Mg<sub>2</sub>YSi<sub>2</sub> [P4/mmm, tetragonal] (-0.8% biaxial strain in the (001) plane) was studied in HSEsol, where its V/N equals 19.4 Å³ per atom.
Hf<sub>3</sub>SeS<sub>4</sub>Te [P1, triclinic] was studied in HSE06+D3, where its V/N equals 25.0 Å³ per atom.